Computed values

crystal & space group & theory & remark & mixing energy relative to Mo$_{2}$STe$_{3}$ and Mo$_{2}$SSe$_{3}$ in the Pm structure [meV per atom] \\
\hline
Mo2STeSe2 & Pm & r²SCAN-L & doubtful: it includes the strain energy of another functional's geometry & -8.798 \\